Be₈SeO₇ [P3m1, No. 156] by hybrid DFT (HSE06) => reciprocal of the direction-averaged inverse hole effective mass 0.750 m_e
CaCdAsCl [R-3m] by r2SCAN+D3(BJ) => reciprocal of the direction-averaged inverse hole effective mass 0.354 m_e
NaLiMg₂I₆ [Cm, No. 8] by DFT-PBEsol => reciprocal of the direction-averaged inverse hole effective mass 2.083 m_e, G_VRH 5.25 GPa, isotropic Young's modulus in the Voigt–Reuss–Hill (VRH) scheme 13.97 GPa, ν (Hill average) 0.330, longitudinal sound velocity vl (polycrystalline) 2.320 km/s
Y2GaAlN4 [I-4], on the lattice of In2GaAlN4 by DFT-PBEsol (remark: doubtful) => reciprocal of the direction-averaged inverse hole effective mass 1.668 m_e
MgCdHg₃Te₅ [R3m, No. 160] by TASK => reciprocal of the direction-averaged inverse hole effective mass 0.123 m_e
KLiWO₄ [I4̄, No. 82] by DFT-PBEsol (remark: doubtful) => reciprocal of the direction-averaged inverse hole effective mass 6.222 m_e
SbGaSSe2 [R3m] by DFT (r2SCAN) (remark: doubtful) => reciprocal of the direction-averaged inverse hole effective mass 0.931 m_e
Lu₂BiPO₆ [R3m, No. 160] by DFT-PBEsol (remark: doubtful) => reciprocal of the direction-averaged inverse hole effective mass 5.246 m_e
BaPbF4 [P4/mmm] by r2SCAN+rVV10 => reciprocal of the direction-averaged inverse hole effective mass 2.527 m_e
Cu₂GaBS₄ [I4̄, No. 82] by DFT-PBEsol => reciprocal of the direction-averaged inverse hole effective mass 0.858 m_e, G_VRH 49.00 GPa, isotropic Young's modulus in the Voigt–Reuss–Hill (VRH) scheme 127.2 GPa, elastic stiffness c11 147.1 GPa, elastic stiffness c12 81.50 GPa
half-Heusler ZrPtPb by DFT (r2SCAN) => reciprocal of the direction-averaged inverse hole effective mass 0.319 m_e
Mg₂Zn₄S₃Te₃ [P3m1, No. 156] by DFT (r2SCAN) => reciprocal of the direction-averaged inverse hole effective mass 0.340 m_e
KZn₂AlS₄ [I4̄2m, No. 121] by vdW-DF-cx (remark: doubtful) => reciprocal of the direction-averaged inverse hole effective mass 3.158 m_e
Na2LaBiS4 [P2/m] by DFT (r2SCAN) (remark: doubtful: two programs disagree under PBEsol) => reciprocal of the direction-averaged inverse hole effective mass 0.585 m_e
Ag₂GaAlO₄ [I4̄, No. 82] by hybrid DFT (HSE06) (remark: doubtful) => reciprocal of the direction-averaged inverse hole effective mass 2.393 m_e
Li₄HfPtO₆ [C2, No. 5] by DFT-PBEsol (remark: doubtful) => reciprocal of the direction-averaged inverse hole effective mass 2.485 m_e
Ca₃SnS₄ [P4/mmm, No. 123] by DFT (LDA) (remark: doubtful: the gap is so narrow that the bands may be inverted) => reciprocal of the direction-averaged inverse hole effective mass 0.066 m_e
MgHg₂Be₂S₅ [Imm2, No. 44] by DFT (r2SCAN) => reciprocal of the direction-averaged inverse hole effective mass 0.523 m_e
AlNbO₄ [Cmmm, No. 65] by SCAN+rVV10 => reciprocal of the direction-averaged inverse hole effective mass 1.617 m_e, total-energy difference E − E_I4̄m2 -29.94 meV per atom
PbGe₂SeTe₂ [P3m1, No. 156] by r2SCAN+rVV10 => reciprocal of the direction-averaged inverse hole effective mass 0.218 m_e
YAgSe₂ [P3̄m1, No. 164] by DFT (r2SCAN) => reciprocal of the direction-averaged inverse hole effective mass 0.349 m_e
ordered Sn₀.₂₅Si₀.₇₅O₂ [Pmmm, No. 47] by TASK => reciprocal of the direction-averaged inverse hole effective mass 1.396 m_e
AgMnInSe₃ [P1, No. 1] by DFT-PBEsol (remark: doubtful: the gap is so narrow that the bands may be inverted) => reciprocal of the direction-averaged inverse hole effective mass 1.134 m_e
Ba₄Hf₃PbO₁₂ [P4/mmm, No. 123] by AM05 => reciprocal of the direction-averaged inverse hole effective mass 0.623 m_e
Ba3SrAu2O4Cl2 [Cm] by DFT (r2SCAN) => reciprocal of the direction-averaged inverse hole effective mass 5.172 m_e
LuBiO₂I₂ [P4mm, No. 99] by rVV10 => reciprocal of the direction-averaged inverse hole effective mass 0.654 m_e, G_VRH 21.80 GPa, isotropic Young's modulus in the Voigt–Reuss–Hill (VRH) scheme 54.95 GPa, elastic stiffness c11 114.4 GPa, elastic stiffness c12 36.92 GPa
CdHg₃S₃Te [R3m, No. 160] by HSE12+SOC => reciprocal of the direction-averaged inverse hole effective mass 0.158 m_e
KLa₂RuO₆ [C2/m, No. 12] by DFT (r2SCAN) (remark: not the ground state) => reciprocal of the direction-averaged inverse hole effective mass 3.039 m_e, largest atomic spin magnetic moment 1.805 μB
ordered CdS₀.₇₅Te₀.₂₅ [Cm, No. 8] by r2SCAN+rVV10 (remark: doubtful) => reciprocal of the direction-averaged inverse hole effective mass 0.341 m_e
Pb₄GeS₃Se₂ [I4mm, No. 107] by TASK => reciprocal of the direction-averaged inverse hole effective mass 0.346 m_e
BaCuAgO₂ [C2/c, No. 15] by DFT-PBEsol => reciprocal of the direction-averaged inverse hole effective mass 0.754 m_e, G_VRH 21.41 GPa, isotropic Young's modulus in the Voigt–Reuss–Hill (VRH) scheme 58.35 GPa, highest Γ-point phonon frequency of the simulation cell 615.4 cm⁻¹, ΔH_mix relative to BaCu₂O₂ (I41/amd) and BaAg₂O₂ (I41/amd) -9.936 meV per atom, ν (Hill average) 0.363
Cs4GaBr5 [I4] by rev-vdW-DF2 (remark: doubtful) => reciprocal of the direction-averaged inverse hole effective mass 3.203 m_e